First-principles data

Compound	Case	Method	Remark	Result
reaction Ru(C6H6)(chd)* + O* → Ru(cyclo[CH2CHCHCHCHCH])(C6H6)* + OH* on Ru(10-15)	chd: 1,3-cyclohexadiene	harmonic transition-state theory on rev-vdW-DF2	this method missed its lab check on barriers	log10 of the forward rate constant in s⁻¹ (200 °C, per site at unit coverages) -7.8; log10 of the forward rate constant in s⁻¹ (300 °C, per site at unit coverages) -4.2; log10 of the forward rate constant in s⁻¹ (400 °C, per site at unit coverages) -1.6; log10 of the backward rate constant in s⁻¹ (300 °C, per site at unit coverages) -18.6
reaction PhEt* + O* → cyclo[C(CHCH3)CHCHCHCHCH]* + OH* on Mo(110)	PhEt: ethylbenzene	harmonic transition-state theory on optB88-vdW//rev-vdW-DF2	the same calculation in rev-vdW-DF2 missed its lab check on barriers	log10 of the forward rate constant in s⁻¹ (200 °C, per site at unit coverages) -0.5; log10 of the forward rate constant in s⁻¹ (300 °C, per site at unit coverages) 1.7; log10 of the forward rate constant in s⁻¹ (400 °C, per site at unit coverages) 3.3; log10 of the backward rate constant in s⁻¹ (300 °C, per site at unit coverages) 6.8
the reaction Rh(CH2CHCH2)(CH2CHCH)* → Rh(CH2CHCH2)* + CH2CHCH* on Si-terminated MnP-type RhSi(011) (axes b < a < c)	-	harmonic transition-state theory on r2SCAN+rVV10//rev-vdW-DF2	the same calculation in rev-vdW-DF2 missed its lab check on barriers; the saddle has no imaginary mode on a rigid slab; the barrier may be too low, as DFT didn't follow the whole path	log10 of the forward rate constant in s⁻¹ (200 °C) 7.5; log10 of the forward rate constant in s⁻¹ (300 °C) 8.6; log10 of the forward rate constant in s⁻¹ (400 °C) 9.3; log10 of the backward rate constant in s⁻¹ (300 °C, per site at unit coverages) 5.1
*CH3O → *HCHO + *H on NiSi2(111) (Si-terminated)	-	harmonic transition-state theory on optB88-vdW//rev-vdW-DF2	the same calculation in rev-vdW-DF2 missed its lab check on barriers; the barrier may be too low, as DFT didn't follow the whole path	log10 of the forward rate constant in s⁻¹ (200 °C) -5.3; log10 of the forward rate constant in s⁻¹ (300 °C) -2.2; log10 of the forward rate constant in s⁻¹ (400 °C) 0.0; log10 of the backward rate constant in s⁻¹ (300 °C, per site at unit coverages) 3.9
detachment of C2H5 from surface-bound Al(C2H5), with both C2H5 and Al staying adsorbed, on Al/Sc-terminated Al3Sc(111)	-	harmonic transition-state theory on optB88-vdW//rev-vdW-DF2	the same calculation in rev-vdW-DF2 missed its lab check on barriers	log10 of the forward rate constant in s⁻¹ (200 °C) 1.5; log10 of the forward rate constant in s⁻¹ (300 °C) 3.5; log10 of the forward rate constant in s⁻¹ (400 °C) 4.9; log10 of the backward rate constant in s⁻¹ (300 °C, per site at unit coverages) 6.5
Cl elimination from cyclo[CH(SiCl2)CHCHCHCH]* to give cyclo[CH(SiCl)CHCHCHCH]* + Cl* on the Si-terminated (011) face of PtSi (b < a < c)	-	harmonic transition-state theory on r2SCAN+rVV10//rev-vdW-DF2	the same calculation in rev-vdW-DF2 missed its lab check on barriers	log10 of the forward rate constant in s⁻¹ (200 °C) 8.1; log10 of the forward rate constant in s⁻¹ (300 °C) 9.0; log10 of the forward rate constant in s⁻¹ (400 °C) 9.6; log10 of the backward rate constant in s⁻¹ (300 °C, per site at unit coverages) 5.9
CCHCHO* + O* → CCHCO* + OH* on Ir(111)	-	harmonic transition-state theory on RPBE//rev-vdW-DF2	-	log10 of the forward rate constant in s⁻¹ (200 °C, per site at unit coverages) -2.5; log10 of the forward rate constant in s⁻¹ (300 °C, per site at unit coverages) 0.5; log10 of the forward rate constant in s⁻¹ (400 °C, per site at unit coverages) 2.5; log10 of the backward rate constant in s⁻¹ (300 °C, per site at unit coverages) 0.0
reaction Rh(C2H4)2(acac)* + H* → Rh(C2H4)2* + Hacac* on Rh(211)	Hacac: acetylacetone (enol), acac: acetylacetonate	harmonic transition-state theory on optB88-vdW//rev-vdW-DF2	the same calculation in rev-vdW-DF2 missed its lab check on barriers; only an estimate, as no saddle converged	log10 of the forward rate constant in s⁻¹ (200 °C, per site at unit coverages) 0.4; log10 of the forward rate constant in s⁻¹ (300 °C, per site at unit coverages) 2.8; log10 of the forward rate constant in s⁻¹ (400 °C, per site at unit coverages) 4.6